First-principles data

Compound; Symmetry; System; Functional; Remark; Result
gallium zinc oxide (amorphous, 5 Ga per 1 Zn); -; "Zn atom (bonded to 4 O; 3.70 Å from the defect) at interstitial H (charge -1; as a hydroxyl; nearest metals Ga at 2.3 Å, Ga at 2.6 Å, Ga at 2.7 Å, Zn at 3.0 Å and Ga at 3.2 Å)"; r2SCAN meta-GGA; "such values missed their lab check; a learned potential made the glass; metals trap two of the electrons; includes a lasting rearrangement of the glass"; "nuclear quadrupole coupling constant C_Q of ⁶⁷Zn -19.7 MHz; electric-field-gradient (EFG) asymmetry η 0.51"
aqueous conversion of [Sn(C6H4O7)(H2O)]²⁻ (distorted seesaw, singlet, ligand bound by 1 alcohol O and 2 carboxyl O) to [Sn(C6H4O7)]²⁻ (trigonal pyramidal, singlet, ligand bound by 1 alcohol O and 2 carboxyl O); -; "balanced by liquid water; ligand, in any protonation state: citrate"; r²SCAN-D4/SMD//B3LYP-D4 with no outer waters; not checked against measurements; standard-state Gibbs free energy change (25 °C) 16.4 kJ/mol
Aurivillius-phase strontium bismuth tantalate; Cmc2_1, no. 36; Mn in an interstitial position; HSE06 hybrid DFT; "a lower state may be missing; this method missed its lab check on levels"; "ZPL energy for electron capture by the +4 charge state 2.37 eV; reorganisation energy λ for electron capture by a centre of charge +4 1.24 eV; ⟨ħω⟩ (e⁻ capture, initial q = +4) 83 meV; classical ΔEb for nonradiative electron capture at charge +4 0.26 eV; PL band maximum ħω_max for radiative capture of a CBM electron in charge state +4 1.13 eV; free-to-bound emission linewidth at 300 K (electron capture in charge state +4) 0.79 eV"
diamond cubic silicon; Fd-3m, no. 227; substitutional Sb neighboring substitutional Pt, charge 0, spin 1/2, about Cs symmetry, nucleus: Si with 1 Pt at 2.30 Å and 3 Si at 2.32 to 2.41 Å, 2.3 Å from the atom with the most spin, mean of 2 alike; DD-PBE0 on HSE06 geometries; "rough, as it's sensitive to the k-mesh; the isotropic part lacks core polarization"; "²⁹Si isotropic hyperfine coupling constant -11.1 MHz; anisotropic ²⁹Si hyperfine constant b (A∥ = a + 2b) -4.35 MHz"
gas-phase dissociation P(SiMe3)Cl2 → P(SiMe3)Cl + Cl; -; -; PBE0-D3(BJ)//ωB97X-D3(BJ); not checked against measurements; ΔE_diss(0 K) 3.37 eV
2H-aluminum nitride; -; Al vacancy defect neighboring a Si dopant on an Al site, charge +1, spin 3/2, about C1 symmetry, nucleus: Al with 4 N at 1.86 to 1.92 Å, 4.6 Å from the atom with the most spin; HSE06 hybrid DFT; "the ground state is unsure; the isotropic part lacks core polarization"; "isotropic hyperfine parameter a for ²⁷Al -9.81 MHz; axial part b of the aluminum-27 hyperfine interaction (A∥ = A_iso + 2b) 0.34 MHz"
InF3(01-12); -; "ligand transfer F* + SiCl4 → Cl* + SiFCl3, which hands Cl to a top In atom (originally bonded to 6 F; already with 1 Cl in place of as many F), 1.17 nm² cell"; transition-state theory on RPBE//r²SCAN+rVV10; "r2SCAN+rVV10 missed its lab check on barriers; a lower path may exist"; "log10 of the reaction rate per free site (s⁻¹) from the gas at 1 Torr and 150 °C -16.3; log10 of the reaction rate per free site (s⁻¹) from the gas at 1 Torr and 250 °C -12.9; log10 of the reaction rate per free site (s⁻¹) from the gas at 1 Torr and 350 °C -10.6"
amorphous Ga-Zn oxide (Ga:Zn = 1:1); -; "O atom (bonded to 2 Ga and 1 Zn; 3.58 Å from the defect) at an O vacancy with one H 2.4 Å away (charge -1; as H on metal; the missing O was bonded to 1 Ga and 2 Zn; the metals nearest to the vacant site are Ga at 1.4 Å, Zn at 1.6 Å, Zn at 1.7 Å, Ga at 3.3 Å and Ga at 3.4 Å)"; HSE06 on r²SCAN geometries; "such values missed their lab check; a learned potential made the glass; metals trap two of the electrons"; nuclear quadrupole coupling constant C_Q of ¹⁷O 4.46 MHz
atomic I coadsorbed with a pre-existing CH3 adlayer (7.9 nm⁻²) on Si-terminated TaSi2(10-12); -; surface cell area 1.53 nm²; rev-vdW-DF2; "the surface itself rearranges; an adsorbed state may be short-lived; the layer has a lower arrangement that the search missed"; "total net Bader charge summed over the adsorbate atoms -0.46 e; change in work function due to adsorption 0.16 eV; highest adsorbate normal-mode frequency (harmonic approximation) 99 1/cm"
Hacac adsorbed on Ni/Si-terminated NiSi(010) (axes b < a < c); -; Hacac: acetylacetone (enol); rev-vdW-DF2; -; "shortest O-Si distance (adsorbate O, surface Si) 1.74 angstrom; shortest C-Ni distance (adsorbate C, surface Ni) 2.23 angstrom; shortest C-Si distance (adsorbate C, surface Si) 2.00 angstrom; d_max(C-C) within the adsorbate 1.52 angstrom; longest carbon-oxygen bond length in the adsorbate 1.52 angstrom"
gaseous TiClI; -; name: chloroiodotitanium; binary-encounter-Bethe (BEB) theory on G0W0 levels//ωB97X-D3(BJ); not checked against measurements; "total ionisation cross section σ_ion for 70 eV electrons 12.9 Å²; total ionisation cross section σ_ion for 100 eV electrons 12.1 Å²; total ionisation cross section σ_ion for 200 eV electrons 9.14 Å²; total ionisation cross section σ_ion for 500 eV electrons 5.20 Å²; total ionisation cross section σ_ion for 1000 eV electrons 3.12 Å²"
zinc-blende SiGe; -; Ag dopant on a Si site, an ordered alloy, charge 0, spin 1/2, about Cs symmetry, nucleus: Si with 4 Ge at 2.38 to 2.40 Å, 4.67 Å from the atom with the most spin, mean of 2 alike; HSE06 hybrid DFT; "not the lowest state that a search found; not HSE06's ground state; may be spin-contaminated; sensitive to the k-mesh"; "Voronoi spin population of the atom 0.035 electrons; spin-up minus spin-down s occupation in the atom's PAW sphere 0.001 electrons; p-orbital spin population in the atom's PAW sphere 0.011 electrons; integrated d spin density inside the atomic PAW sphere 0.002 electrons"
indium zinc oxide (amorphous, 5 In per 1 Zn); -; "Zn atom (bonded to 4 O; 2.93 Å from the defect) at interstitial H (charge -1; as H on metal; nearest metals In at 1.8 Å, Zn at 1.9 Å, In at 2.8 Å, Zn at 2.9 Å and In at 2.9 Å)"; r2SCAN meta-GGA; "not checked against measurements; a learned potential made the glass; usually not the lowest form at this charge; without the cell's charged background, about 0.2 eV higher per unit of positive charge; with the core hole its sign may differ"; "initial-state Zn 1s core-level shift (CLS) from the mean Zn binding energy in the defect-free film 0.13 eV; initial-state Zn 1s core-level binding energy shift relative to the same atom in the defect-free structure -0.06 eV"
molybdenum monocarbide; P-6m2, no. 187; dissolved Ni, chemical potentials bounded by the elemental phases or spontaneous vacancy formation, competing compounds not considered; RPBE on r²SCAN geometries; the same calculation in r2SCAN missed its lab check; "activation energy for Mo-vacancy-mediated diffusion at equilibrium under Mo-rich conditions, referenced to the most stable site 7.88 eV; equilibrium activation energy for diffusion by the C vacancy mechanism, relative to its most stable site (Mo-rich limit) 4.30 eV; equilibrium activation energy for diffusion by the Mo vacancy mechanism, relative to its most stable site (C-rich limit) 7.51 eV; activation energy for C-vacancy-mediated diffusion at equilibrium under C-rich conditions, referenced to the most stable site 5.41 eV"
zinc-blende GaAs; F-43m; N migration by the interstitial mechanism, path: the lowest for long-range travel, charge -1; GGA-PBEsol; the same calculation in r2SCAN missed its lab check; "ΔP_min, lowest principal value of the transition-state elastic dipole tensor less the orientational average of the ground-state one (P > 0 for expansion) -2.8 eV; intermediate principal value of the saddle-point elastic dipole tensor relative to the orientation-averaged ground state (positive = expansive) 4.4 eV; maximum eigenvalue of the elastic dipole difference P_saddle − ⟨Pgs⟩, with ⟨ ⟩ the average over orientations (positive = expansive) 5.2 eV"
non-crystalline Ta2O5 with 4.7 surface OH per nm²; -; "reaction O-Ti(NMe2)3* + H2O → O-Ti(NMe2)2(OH)* + HNMe2 (co-reactant's ligand exchange; following O-H* + Ti(NMe2)4 → O-Ti(NMe2)3* + HNMe2; the grafted Ti is bonded to two O and one OH of the surface), 1.27 nm² surface cell"; RPBE//r²SCAN+rVV10; "not checked against measurements; one patch of a glass that a learned potential made; other bonds change too"; "energy of the separated products relative to the separated reactants -1.65 eV; product-complex energy relative to the separated reactants (products adsorbed, not yet desorbed) -1.34 eV; energy needed to release the adsorbed product into the gas phase -0.31 eV"
Si0.75Ge0.25 (001) 2x1, clean, fully strained to Si, in-plane strain −1.0%; -; reaction P (adatom) + Si (top layer) → P (top layer) + Si (adatom) (an adatom's exchange into the top layer), 2.36 nm² surface cell; RPBE//r²SCAN+rVV10; "not checked against measurements; may be too high, as neighbouring dimers tilt alike at a saddle; one random arrangement of the alloy"; "activation barrier, largest rise from a minimum to a saddle 1.06 eV; reverse activation energy, taken as the largest rise from a minimum to a saddle point 0.95 eV"
AsH3 adsorbed on hydroxylated wurtzite ZnO(0001), with 5.6 bridging OH per nm²; -; coverage 0.92 per nm², intact; r²SCAN+rVV10; the slab has an unscreened polarization field; "distortion energy of the surface on adsorption 0.01 eV; adsorbate preparation energy 0.00 eV; ΔE_int of the deformed adsorbate and slab -0.43 eV; nonlocal dispersion contribution to the adsorption energy -0.21 eV; change in zero-point vibrational energy on adsorption 0.03 eV; harmonic wavenumber of the highest-frequency adsorbate mode 2192 1/cm"
GaAlAs2 (P-4m2) with Mg on 12.5% of the Ga sites (1.4×10²¹ cm⁻³); -; ordered alloy, periodic array of neutral dopants, at the undoped r2SCAN lattice, no spin-orbit coupling; r2SCAN meta-GGA; not checked against measurements; depth of the Fermi level below the VBM (pristine host, same hole density, compensating jellium) 0.285 eV
indium zinc oxide (amorphous, 1 In per 2 Zn); -; "O atom (bonded to 1 In and 3 Zn; 2.88 Å from the defect) at an O vacancy holding one H (charge -1; as H on metal; the missing O was bonded to 2 In and 2 Zn; nearest metals Zn at 1.9 Å, In at 1.9 Å, Zn at 2.4 Å, In at 2.6 Å and Zn at 3.0 Å)"; HSE06 on r²SCAN geometries; "such values missed their lab check; a learned potential made the glass; it may ionize in a larger cell; metals trap two of the electrons, and in HSE06 such forms are almost never as stable as charge +1; the sign means little, as η is near 1"; nuclear quadrupole coupling constant C_Q of ¹⁷O 3.65 MHz
the gas-phase ion-pair formation e⁻ + NbEtF4 → NbF4⁻ + C2H5⁺ + e⁻; -; -; CCSD(T)//ωB97X-D3(BJ); not checked against measurements; thermodynamic energy threshold E_thr at 0 K 8.64 eV
splitting of CH3NH* into CH3* and NH* on the Ni2Al3(10-11) surface with aluminum as the outermost layer; -; -; r²SCAN+rVV10//rev-vdW-DF2; the same calculation in rev-vdW-DF2 missed its lab check; intrinsic activation energy of the surface step, from the adsorbed reactant 2.34 eV
V_O near the a-La2O3/a-HfO2 interface; -; within a-HfO2, 4.1 Å beyond interface 2, first shell of 3 Hf; HSE06 hybrid DFT; "one site in one model; a nearby site is lower; a lower state of another sort isn't counted; a lower structure may be missing; this method missed its lab check; includes rebonding"; "vertical transition level relative to the a-La2O3 valence band maximum, q = +2 → +1 4.08 eV; ionic relaxation energy in charge state +1 after a vertical transition from charge state +2 1.22 eV; vertical transition level relative to the a-La2O3 valence band maximum, q = +1 → +2 1.59 eV; ionic relaxation energy in charge state +2 after a vertical transition from charge state +1 1.27 eV; mass-weighted structural difference between the equilibrium geometries in charge states +2 and +1 5.8 amu^½ Å"
splitting of BH2OC(CH3)(CHC(CH3)(O))* on Rh(100) into co-product adsorbates acetylacetonate (acac*) and BH2*; -; acac: acetylacetonate; rev-vdW-DF2; "not checked against measurements; a lower, chelated state may have been missed"; reaction energy E_rxn, non-interacting separate adsorbates -0.45 eV
beta-silicon nitride; -; Mg dopant on a Si site neighboring a C dopant on a N site, charge 0, spin 1/2, on the N site with 3 Si at a mean 1.73 Å, about C1 symmetry, nucleus: N with 3 Si at 1.73 to 1.74 Å, 2.75 Å from the atom with the most spin; HSE06 hybrid DFT; -; "a_iso(¹⁴N) 9.98 MHz; dipolar hyperfine coupling T of ¹⁴N (A∥ = A_iso + 2T) 2.93 MHz; ¹⁴N quadrupole coupling constant e²qQ/h -2.15 MHz; EFG asymmetry (Vxx − Vyy)/Vzz 0.11; Voronoi spin population of the atom 0.052 electrons; spin-up minus spin-down s occupation in the atom's PAW sphere 0.004 electrons"
clean (111) surface of iridium; -; "band of the antisymmetric deformation of CH3 bonded to Al and Ir (the lower in wavenumber of 2 such; one mode per cell) at the reacting site before the step Cl* + AlMe2* → AlMe2Cl (earlier: AlMe2Cl monomer dissociates at its bond to Cl), cell area 1.0 nm²"; GGA-PBEsol; not checked against measurements; IR band intensity per simulation cell (electric field along the surface normal) 0.0 km/mol
carbon; Fd-3m, no. 227; substitutional Co, charge 0, spin 1/2, about C2v symmetry, nucleus: C with 4 C at 1.54 to 1.55 Å, 2.99 Å from the atom with the most spin, mean of 4 alike; HSE06 hybrid DFT; -; "smallest-magnitude principal value of the ¹³C hyperfine tensor 3.62 MHz; intermediate-magnitude principal value of the ¹³C hyperfine tensor 4.25 MHz; ¹³C hyperfine principal value Azz (largest in magnitude) 6.40 MHz; core contribution to A_iso(¹³C) -0.37 MHz"
rutile tin dioxide; -; Cr dopant on a Sn site, charge state 0, 2 unpaired spins; HSE06 hybrid DFT; -; "Cr self-force constant along the softest principal axis 17.5 eV/Å²; intermediate principal value of the onsite force-constant tensor Φii of the chromium atom 20.1 eV/Å²; maximum principal value of the onsite force-constant tensor Φii of the chromium atom 27.9 eV/Å²"
c-boron nitride; -; O dopant on a N site neighboring a C dopant on a B site, most stable configuration of each charge state; r2SCAN meta-GGA; not checked against measurements; "lowest principal value of the elastic dipole tensor for q = -1, EF = E_VBM (positive = expansive) -0.8 eV; elastic dipole P_mid (intermediate eigenvalue, positive for outward expansion of the crystal), charge -1, EF = VBM 10.9 eV; P_max(q = -1, EF = E_VBM), largest eigenvalue of the elastic dipole tensor (positive = expansion) 35.3 eV"
monoclinic zirconia; P2_1/c, no. 14; Sr dopant on a Zr site neighboring a Nb dopant on a Zr site, charge 0, spin 1/2, about C1 symmetry, nucleus: Zr with 7 O at 2.04 to 2.32 Å, 3.91 Å from the atom with the most spin; HSE06 hybrid DFT; "this charge is never the stable one; the sign means little, as η is near 1"; "⁹¹Zr quadrupole coupling constant CQ 24.4 MHz; EFG asymmetry (Vxx − Vyy)/Vzz 0.94"
Ru(0001), with a quarter layer of O in hcp hollows (2×2); -; "surface Ru atom (bonded to H and 9 Ru, and to C and Mo of the adsorbate; 1.1 Å below the adsorbate-free surface's top heavy atom) beside intact adsorbed Mo(C6H6)2, coverage 0.99 per nm²"; r²SCAN ΔSCF on r²SCAN+rVV10 geometries; "its lab check passed, but had no case like this; partly dissociated, with a bond stretched by over 18%; at best metastable, as a reacted form is lower; a bond of the surface opens"; "Ru 3d5/2 binding energy (referenced to the Fermi level, calibrated to one measured line) 279.72 eV; Ru 3d5/2 BE shift from the substrate signal -0.27 eV; Ru 3d5/2 core-level shift excluding final-state screening, relative to the same line of the substrate -0.22 eV; screening component of the substrate-referenced ruthenium 3d5/2 binding-energy shift -0.05 eV"
indium gallium oxide (amorphous, 1 In per 5 Ga); -; "O atom (bonded to 1 In and 3 Ga; to 1 In and 2 Ga without the defect; 3.19 Å from the defect) at interstitial H (charge -1; as a hydroxyl; nearest metals Ga at 2.4 Å, Ga at 2.7 Å, In at 2.7 Å, Ga at 2.8 Å and In at 3.2 Å)"; r2SCAN meta-GGA; "not checked against measurements; a learned potential made the glass; it may ionize in a larger cell; metals trap two of the electrons, and in HSE06 such forms are almost never as stable as charge +1; without the cell's charged background, about 0.2 eV higher per unit of positive charge; with the core hole its sign may differ"; "initial-state O 1s core-level shift (CLS) from the mean O binding energy in the defect-free film -0.19 eV; initial-state O 1s core-level binding energy shift relative to the same atom in the defect-free structure -0.50 eV"